Simulation summary

Ti₃Hf₂C₂N₃ (space group Imm2), neutral Hf-on-Ti antisite defect (Hf_{Ti}) (site 1 of 3), 50-atom supercell | r²SCAN | mean radial displacement of the defect's first coordination shell (positive outward): 0.033 angstrom | largest atomic shift in the host crystal: 0.047 angstrom
Sc₂Si₃Ge₃ (space group C2/m) | r²SCAN | V/N: 17.6 Å³ per atom
Co₂Pt₂Ni₇(100) surface (space group C2/m), film thickness 11.4 Å | HSE06 (remark: doubtful: it includes the strain energy of another functional's geometry) | E_surf: 1.63 J m⁻²
TiVO₄ (space group I4₁md) | HSE06 (remark: doubtful) | calculated energy gap: 1.62 eV
CdZn4S4Se (space group I-4m2), Br substituting for Se, 1 in 5 | r²SCAN | energy of substitution: 1.60 eV
Mg₃SSe₂(100) surface (space group Immm), film thickness 9.5 Å | r²SCAN+D4 | calculated minimum direct band gap: 1.597 eV
Cs₂ThCl₆ (space group P-3m1), neutral Cs-site vacancy (V_{Cs}), 27-atom cell, μi = μi(pure element) | PET-OMat-S (machine-learned potential) | energy of formation: 4.41 eV
Hf4ZrS4Se6, Sb substituting for Se (site 4 of 6) in a sheet, 8.33% Sb | TASK | calculated largest energy gap near the Fermi level: 0.476 eV | calculated electronic gap between occupied and empty levels: 0.000 eV
La₂CuSi₂ (space group C2/m), Sb incorporated on the Si sublattice (Sb_{Si}) (3-fold site), substitution level 1/12 | r²SCAN | density of electronic states g(E) within roughly 0.4 eV on either side of the Fermi level: 0.576 states/eV per atom
Ca₂Cu₄AlGe₃ (space group C222), Fe incorporated on the Cu sublattice (Fe_{Cu}) (site 2 of 3), substitution level 1/12 | r²SCAN+rVV10 (remark: doubtful: it includes the strain energy of another functional's geometry) | energy of substitution: 0.28 eV
Al₇P₄Sb₃ (space group R3), neutral Sb-site vacancy (V_{Sb}), 42-atom cell, μi = μi(pure element) | r²SCAN | energy of formation: 3.80 eV
PuOsB₄ (space group Cmmm) | PBEsol (remark: not the ground state) | ΔEf: -0.58 eV atom⁻¹
BaSr₂Mg (space group C2/m), Cd incorporated on the Mg sublattice (Cd_{Mg}), substitution level 1/8 | PBEsol | energy of substitution: -0.51 eV
PtPd₂Ge₄ (space group R-3m), Au incorporated on the Pt sublattice (Au_{Pt}), substitution level 1/4 | BEEF-vdW (remark: doubtful: it includes the strain energy of another functional's geometry) | energy of substitution: 0.98 eV
Y4C5 (space group Pbam), Si substituting for C (site 3 of 3), 1 in 20 | r²SCAN | density of electronic states g(E) within roughly 0.4 eV on either side of the Fermi level: 0.301 states/eV per atom
LaRh6Si3Sb (space group P-6m2) | HSEsol | density of electronic states g(E) within roughly 0.4 eV on either side of the Fermi level: 0.282 states/eV per atom